hafnon (HfSiO4) by GGA-PBEsol -> lattice parameter a 6.581 Å, c lattice constant 5.965 Å, theoretical density 6.956 g/cm3, mean distance to the closest neighbouring atom 1.711 Å, minimum interatomic distance 1.631 Å [measured: a = 6.58, c = 5.98 Å (hafnon, zircon type, X-ray diffraction), density = 6.976 g/cm³ (hafnon, X-ray)]
Ag5In3 (P-3m1, No. 164) by GGA-PBE -> lattice parameter a 3.106 Å, c lattice constant 20.25 Å
ordered Zr0.5Hf0.5O2 (I-4m2, No. 119) by GGA-PBE -> lattice parameter a 4.026 Å, c lattice constant 10.67 Å, theoretical density 6.409 g/cm3, mean distance to the closest neighbouring atom 2.078 Å, minimum interatomic distance 2.076 Å
MgCdZnO3 (Cm) by GGA-PBEsol -> lattice parameter a 11.08 Å, length of lattice vector b 3.317 Å, c lattice constant 4.714 Å, theoretical density 5.293 g/cm3, mean distance to the closest neighbouring atom 2.003 Å, angle β between the conventional lattice vectors a and c 115.1 degrees